Calculated properties

Calculations on the Al<sub>3</sub>TaTi<sub>2</sub>(010) surface (Cmmm, #65) (11.9 Å thin film) with r2SCAN+SOC yield a calculated band gap E<sub>g</sub> of 0.00 eV.

Calculations on Rh<sub>3</sub>PtRu<sub>8</sub> (P1, #1) (near configuration) with TM (remark: doubtful: it includes the strain energy of another functional's geometry) yield a pairwise interaction energy ΔE<sub>int</sub> (positive = repulsive) of -0.024 eV.

With DFT-PBEsol, we obtain for a (110)-oriented film of Cu<sub>2</sub>Nb (thickness ≈ 10 Å, indexed as {100} in the underlying cubic cell, Ru substituted for the outermost Cu) a work function φ of 4.83 eV.

With HSE06+D3, we obtain for a sheet of WMoSSe3 (P21/m) (4 layers) an IP of 5.24 eV.

With PET-OMat-S (machine-learned potential), we obtain for MnHf<sub>4</sub> (I4/m, #87) an average volume per atom of 19.8 Å^3/atom.

Calculations on a sheet of ScOCl (Pmmn) (1 layer) with r2SCAN+D3(BJ) yield an IP of 8.71 eV.

Calculations on S-site Cl (Cl<sub>S</sub>) in UOS (P4/nmm, #129) (1 out of 8) with DFT-HSE06 (remark: doubtful) yield a DOS within ~0.4 eV of E<sub>F</sub> of 0.084 states/eV per atom and a DOS spin polarization near E<sub>F</sub> of 67.19 %.

Calculations on a (010)-oriented film of OsMgO<sub>4</sub> (t<sub>film</sub> ≈ 13 Å, surface ∥ parent {110}_tet, S replacing the outermost O) with DFT-PBEsol yield an average nearest-neighbour interatomic distance of 1.939 Å, a separation of the outermost nuclei along the surface normal of 13.61 Å and a d<sub>NN</sub> between a substituted site and the rest of the film of 2.277 Å.